DFT results

- CeO2 (111)/BaSe (100) interface: r2SCAN+rVV10 with HSE06 band edges valence offset (film less substrate) -1.96 eV, conduction offset (film less substrate) -1.15 eV
- I4/mmm Ba3In2O6(001) on C2/m Ga2O3(100): r2SCAN+rVV10 with HSE06 band edges valence offset (film less substrate) 1.41 eV, conduction offset (film less substrate) -0.641 eV
- RbNdS2 (0001)/BaF2 (111) interface: r2SCAN+rVV10 with HSE06 band edges (remark: 4f levels left out) valence offset (film less substrate) 5.44 eV, conduction offset (film less substrate) -0.322 eV
- RbNdS2 (10-14)/HgCdTe2 (112) [zincblende (110)] interface: r2SCAN+rVV10 with HSE06 band edges (remark: 4f levels left out) valence offset (film less substrate) -1.19 eV, conduction offset (film less substrate) 1.45 eV
- K3OI (100)/SrO (100) interface: r2SCAN+rVV10 with HSE06 band edges valence offset (film less substrate) 1.09 eV, conduction offset (film less substrate) -1.33 eV
- NaHF2 (01-12)/InP (110) interface: r2SCAN+rVV10 with HSE06 band edges valence offset (film less substrate) -5.67 eV, conduction offset (film less substrate) 2.36 eV
- MgO (100)/Sr4As2O (001) interface: r2SCAN+rVV10 with HSE06 band edges valence offset (film less substrate) -3.03 eV, conduction offset (film less substrate) 1.91 eV
- CaO (100)/Li2Se (110) interface: r2SCAN+rVV10 with HSE06 band edges valence offset (film less substrate) -0.513 eV, conduction offset (film less substrate) 1.12 eV
- Li2O (111)/rhombohedral Ga2O3 (0001) interface: r2SCAN+rVV10 with HSE06 band edges valence offset (film less substrate) 1.08 eV, conduction offset (film less substrate) 3.12 eV
- BiAlO3 (11-20)/CdZnTe2 (100) [zincblende (110)] interface, lattice match 2: r2SCAN+rVV10 with HSE06 band edges valence offset (film less substrate) -2.42 eV, conduction offset (film less substrate) -0.270 eV
- ScNiBi (110)/CuGaSe2 (110) interface: r2SCAN+rVV10 with HSE06 band edges valence offset (film less substrate) 0.731 eV, conduction offset (film less substrate) -0.428 eV
- TeO2 (100)/Ar (100) interface: r2SCAN+rVV10 with HSE06 band edges valence offset (film less substrate) 4.40 eV, conduction offset (film less substrate) -1.88 eV
- rhombohedral Ga2O3 (01-12)/BAs (110) interface: r2SCAN+rVV10 with HSE06 band edges valence offset (film less substrate) -4.08 eV, conduction offset (film less substrate) -1.20 eV
- Si (110)/Gd2O3 (110) interface: r2SCAN+rVV10 with HSE06 band edges (remark: 4f levels left out) valence offset (film less substrate) 3.71 eV, conduction offset (film less substrate) -0.563 eV; vs experimental value: the interface of Si with Gd2O3: valence band offset = 2.2 eV (in size, film, XPS), conduction band offset = 3.1 eV (Gd2O3's edge is the higher, film, XPS)
- Cu2HgSiS4 (110)/Ba4Ta2O9 (10-12) interface: r2SCAN+rVV10 with HSE06 band edges valence offset (film less substrate) 1.93 eV, conduction offset (film less substrate) -2.03 eV
- Ba3In2O6 (001)/LaSeF (10-14) interface, lattice match 2: r2SCAN+rVV10 with HSE06 band edges valence offset (film less substrate) -1.19 eV, conduction offset (film less substrate) -1.52 eV
- SrN6 (113)/CuInS2 (101) interface: r2SCAN+rVV10 with HSE06 band edges valence offset (film less substrate) -1.86 eV, conduction offset (film less substrate) 1.87 eV
- PbSe (110)/Lu2O3 (110) interface: r2SCAN+rVV10 with HSE06 band edges valence offset (film less substrate) 2.41 eV, conduction offset (film less substrate) -3.00 eV
- F-43m GaAs(110) on P63/mmc K3P(10-10): r2SCAN+rVV10 with HSE06 band edges valence offset (film less substrate) -0.799 eV, conduction offset (film less substrate) -0.366 eV
- ScAlN2 (010) [wurtzite (10-10)]/NiTiO3 (10-11) interface: r2SCAN+rVV10 with HSE06 band edges valence offset (film less substrate) 1.18 eV, conduction offset (film less substrate) 1.22 eV
- Si (100)/CaWO4 (001) interface: r2SCAN+rVV10 with HSE06 band edges valence offset (film less substrate) 5.01 eV, conduction offset (film less substrate) 0.545 eV
- AuBr (001)/Si (110) interface, lattice match 2: r2SCAN+rVV10 with HSE06 band edges valence offset (film less substrate) 0.0846 eV, conduction offset (film less substrate) 1.47 eV
- Y2SiO5 (10-1)/ZrGeO4 (112) interface: r2SCAN+rVV10 with HSE06 band edges valence offset (film less substrate) 0.248 eV, conduction offset (film less substrate) 0.986 eV
- NaBr (110)/rhombohedral Al2O3 (0001) interface: r2SCAN+rVV10 with HSE06 band edges valence offset (film less substrate) 1.02 eV, conduction offset (film less substrate) -1.84 eV